| compound | space group | system | functional | remark | result |
|---|---|---|---|---|---|
| Cd3SiO4F2 | P21/m | - | DFT-HSE06 | - | average volume per atom 14 Å³ per atom |
| Cd3ZnO4 | No. 155 | - | r²SCAN+rVV10 | - | net spin moment 0.0 μ_B/atom |
| SnTaS4 | P3m1 | (0001) surface | DFT-r2SCAN | - | surface energy γ 0.0 J m-2 |
| Ni3Ga3Ge2 | No. 160 | (10-17) slab, NSP calculation | DFT-r2SCAN | - | surface energy γ 1.1 J m-2 |
| B19 MoIr | Pmma | - | DFT-r2SCAN | - | K0 332 GPa |
| Rb2BaAu4 | No. 71 | (001) slab | RPBE | relaxed again to a c axis 7% longer than its try's | RPBE ΔE_ads(*H) -0.01 eV; RPBE ΔE_ads(*O) 1.15 eV; hydrogen adsorption energy minus oxygen adsorption energy calculated with the RPBE functional -1.16 eV |
| BaSrOI2 | No. 12 | - | DFT-r2SCAN | - | net spin moment 0.0 μ_B/atom |
| La2InGe2 | No. 127 | - | r²SCAN+rVV10 | - | net spin moment 0.0 μ_B/atom |
| Na26Li2Mg24RhBi25 | No. 75 | - | r²SCAN+rVV10 | - | computed electronic band gap 0.0 eV |
| Ta32GaSe7 | No. 99 | - | r²SCAN+rVV10 | - | shear modulus G 66 GPa; E 164 GPa |
| La2BiTaO7 | No. 63 | (110) slab, against: InP | HSE06, as a correction to r²SCAN+rVV10 | about 0.9 eV more on a face of like energy; a learned potential puts a cut that couldn't be used 0.23 J/m² lower; the crystal distorts in a learned potential | ionisation potential at the HSE06 level 4.21 eV; electron affinity χ calculated with HSE06 0.67 eV |
| AlHSiO4 | P2/m | - | DFT-r2SCAN | - | average volume per atom 7 Å³ per atom |